Computed values

[DFT (r2SCAN)] ScCdGa (P-6m2), on the lattice of ScAgGa: avg. NN distance rNN = 2.736 Å, average distance from the Cd site to its 3 nearest neighbors = 2.586 Å
[SevenNet-0+D3(BJ) (machine-learned potential)] Sr2NiSO6 (I4/m) (remark: doubtful): modulus of rigidity (Hill average) = 81.59 GPa, VRH Young's modulus = 205.8 GPa, Poisson's ratio νH in the Hill approximation = 0.261, polycrystalline longitudinal elastic wave velocity vl = 6.752 km/s, polycrystalline shear wave velocity = 3.839 km/s, θD from elastic constants = 573.8 K
[DFT (PBEsol)] Cs2ThI6 (Fm-3m): computed minimum vertical band gap = 2.941 eV
[DFT (r2SCAN)] Mg5MnPt6 (Immm) (remark: not the ground state): net magnetic moment μ = 0.38 Bohr magnetons per atom
[LAK] SrAl2ZrO6 (R32), at the lattice parameters of BaAl2ZrO6: computed minimum vertical band gap = 3.906 eV
[MACE-MPA-0 (machine-learned potential)] Ge5S7 (C2/m): softest optical mode frequency at q = 0 (negative if unstable) = -90.83 cm-1
[MACE-MPA-0 (machine-learned potential)] Sr2TiIrO6 (C2/m) (remark: without LO-TO splitting): ω_max(Γ) = 694 cm-1
[DFT (r2SCAN)] TaNb5N6 (Amm2): electronic density of states near the Fermi level (within about 0.4 eV) = 0.119 states/eV per atom
[DFT (PBEsol)] Mn3Ge (P6_3/mmc), pressure: 12 GPa: cell volume per atom = 10.9 A^3/atom
[DFT (PBEsol)] YTiPt6 (P4/mmm): second-order elastic constant C33 = 322.9 GPa, second-order elastic constant C44 = 120.6 GPa, Poisson's ratio νH in the Hill approximation = 0.309, polycrystalline longitudinal elastic wave velocity vl = 4.564 km/s, polycrystalline shear wave velocity = 2.399 km/s, θD from elastic constants = 318.4 K
[DFT (PBEsol)] MnFe8Pt2Ni (Pmm2) (remark: doubtful): electronic density of states near the Fermi level (within about 0.4 eV) = 1.135 states/eV per atom, electron spin polarization in an energy window around EF = -15.31 %, maximum local spin moment = 2.648 μB
[DFT (PBEsol)] Co2PtGaGe (Amm2), pressure: 6 GPa: cell volume per atom = 14.1 A^3/atom
[OFR2] CaTi2In4 (I4/mmm): electronic density of states near the Fermi level (within about 0.2 eV) = 0.871 states/eV per atom
[MACE-MPA-0+D3(BJ) (machine-learned potential)] FeGaI6 (Cm) (remark: without LO-TO splitting): ω_max(Γ) = 260 cm-1
[HSE06+D3] C5H10N2O2 (C2/c): computed bandgap = 6.79 eV
[DFT (PBEsol)] Ti2Pd2GaSb (Ama2) (remark: doubtful): electron band mass = 1.05 mₑ